reaction (CH3)2NNH2* → N(CH3)2* + NH2* on Mo(110) precovered with 1.1 PhMe per nm², lateral cell area: 1.75 nm² by optB88-vdW//rev-vdW-DF2 (remark: the same calculation in rev-vdW-DF2 missed its lab check on clean surfaces' barriers; any barrier to entering the layer is left out) → energy of the transition state relative to the gas-phase reactant -1.31 eV
dissociation of adsorbed CH3CH2OH into adsorbed CH3CH2O and H on Ir(111) with 1.9 preadsorbed Cp ligands per nm², lateral cell area: 1.61 nm² by RPBE//rev-vdW-DF2 (remark: the layer has a lower arrangement that the search missed; any barrier to entering the layer is left out) → energy of the transition state relative to the gas-phase reactant 1.01 eV
H loss from adsorbed Co(CH2CHCH2)(CO)3 to give Co(CH2CHCH)(CO)3* and H* on the Co/Si termination of CoSi(100) after preadsorption of 2.6 CH2CHCH2/nm², lateral cell area: 1.56 nm² by rev-vdW-DF2 (remark: this method missed its lab check on clean surfaces' barriers; any barrier to entering the layer is left out) → energy of the transition state relative to the gas-phase reactant -0.88 eV
the reaction Ru(cymene)(tmm)* → Ru(cyclo[C(C(CH3)2)CHCHC(CH3)CHCH])(tmm)* + H* on Ru(0001) precovered with 7.5 NH per nm², 1.59 nm² cell, cymene: p-cymene, tmm: trimethylenemethane by rev-vdW-DF2 (remark: this method missed its lab check on clean surfaces' barriers; the layer has a lower arrangement that the search missed; any barrier to entering the layer is left out) → energy of the transition state relative to the gas-phase reactant 0.03 eV
Al(CH3)2Cl* dissociation to Al(CH3)2* + Cl* on the (110) face of Al-terminated Al3Ti carrying 8.6 CH3 per nm², lateral cell area: 1.4 nm² by rev-vdW-DF2 (remark: this method missed its lab check on clean surfaces' barriers; the layer has a lower arrangement that the search missed; the saddle has no imaginary mode on a rigid slab; the surface itself rearranges; the layer rearranges into a lower form than its reference; the layer is metastable; a reactant or product has no intact minimum) → energy of the transition state relative to the gas-phase reactant 2.34 eV
reaction Ni(iPr-amd)2* → Ni(iPr-amd)* + iPr-amd* on Al/Ni-terminated NiAl(110) precovered with 21.9 Ni per nm², 1.64 nm² cell, iPr-amd: N,N'-diisopropylacetamidinate by r2SCAN+rVV10//rev-vdW-DF2 (remark: the same calculation in rev-vdW-DF2 missed its lab check on clean surfaces' barriers; the barrier may be far too high, as the path may not begin at the reactant's lowest pose; the surface itself rearranges; may include the slab's own magnetism; the program warned about an electronic state) → energy of the transition state relative to the gas-phase reactant -4.61 eV
surface step SiH3N(C(CH3)(NCH(CH3)2))(CH(CH3)2)* → SiH3* + iPr-amd* on Ni/Si-terminated NiSi (010) (cell setting b < a < c), iPr-amd: N,N'-diisopropylacetamidinate by r2SCAN+rVV10//rev-vdW-DF2 (remark: the same calculation in rev-vdW-DF2 missed its lab check; the surface itself rearranges; the barrier may be too low, as DFT didn't follow the whole path) → energy of the transition state relative to the gas-phase reactant -1.65 eV
the reaction CH3OH* → CH2OH* + H* on Rh(211) precovered with 9.4 CO per nm², 1.07 nm² cell by RPBE//rev-vdW-DF2 (remark: the barrier may be far too high, as the path may not begin at the reactant's lowest pose; any barrier to entering the layer is left out) → energy of the transition state relative to the gas-phase reactant 1.56 eV